Calculated properties

Within DFT-HSE06, orthorhombic ordered In0.6Al0.4Sb0.4As0.6 [Imm2] ((010) in-plane biaxial strain of +1%) is found to have a calculated smallest direct gap of 0.640 eV. trigonal ordered Ga0.625Al0.375Se0.875S0.125 [P3m1] (at 0.5 GPa) was studied in rev-vdW-DF2, where its mean electron effective mass equals 0.19 electron masses. SrSnN2O8 [C2/m] was studied in DFT-HSE06, where its formation energy equals -0.84 eV per atom. cubic intermetallic Fe6PtNi [Fm-3m] ((110) in-plane biaxial strain of +1.5%) was studied in PBEsol+DMFT, where its largest lasting moment of a d shell in the paramagnet equals 1.830 μB, its largest instantaneous moment of a d shell equals 2.407 μB and its mass enhancement of the quasiparticles equals 4.166. tetragonal cesium mercury phosphide CsHg2P [I41/amd] was studied in SOGGA11, where its density of states within about 0.2 eV of the Fermi level equals 0.383 states/eV per atom. Within DFT (LDA), cubic titanium(IV) sulfide [Fd-3m] ((110) in-plane biaxial strain of +2%) is found to have an energy relative to the unstrained cell of 5.466 meV/atom and a mean in-plane stress, positive in tension of 2.373 GPa. Within DFT-HSE06, pyrite-type platinum pernitride ((001) in-plane biaxial strain of +0.8%) is found to have a calculated smallest direct gap of 2.701 eV, an energy relative to the unstrained cell of 3.310 meV/atom and a mean in-plane stress, positive in tension of 7.128 GPa. Within DFT-PBEsol, MgHg5Se2Te4 [P3m1] is found to have a bulk modulus of 43 GPa. Within MACE-MPA-0 (machine-learned potential), trigonal intermetallic Ni2CoCuIn2 [P3m1] is found to have a bulk modulus of 133 GPa. Within DFT-HSE06, rhombohedral manganese titanium chloride MnTiCl6 [R-3] (shear strain of +3.38% between the [11-20] and [0001] directions) is found to have a largest spin moment on one atom of 4.573 μB, an energy relative to the unstrained cell of 1.903 meV/atom and a shear stress of 0.758 GPa. cubic lanthanum silver silicide La2AgSi [Fm-3m] was studied in DFT-HSE06 (remark: without LO-TO splitting), where its highest zone-center phonon frequency equals 182 cm⁻¹. Within PBEsol+SOC, tetragonal titanium indium germanide Ti2InGe [P4/mmm] is found to have a calculated band gap of 0.00 eV. Within DFT-PBEsol, trigonal Cd3STe2 [P3m1] is found to have an elastic constant C44 of 11.66 GPa, a Poisson's ratio (Hill average) of 0.363, a longitudinal speed of sound in a polycrystal of 3.382 km/s, a transverse speed of sound in a polycrystal of 1.568 km/s and an elastic Debye temperature of 167.6 K. Within DFT-r2SCAN, tetragonal intermetallic HfPd8 [I4/mmm] (ε_[001] = +2%, uniaxial) is found to have a mean transverse strain of -0.800 %. hexagonal titanium tungsten indium carbide TiWInC [P63mc] was studied in DFT-HSE06, where its elastic constant C33 equals 309.6 GPa, its elastic constant C44 equals 117.0 GPa, its Poisson's ratio (Hill average) equals 0.229, its longitudinal speed of sound in a polycrystal equals 5.692 km/s, its transverse speed of sound in a polycrystal equals 3.376 km/s and its elastic Debye temperature equals 457.1 K. Within r²SCAN+rVV10, tetragonal yttrium copper antimonide Y2Cu4Sb5 [I4/mmm] is found to have a volume of 21.3 Å³ per atom.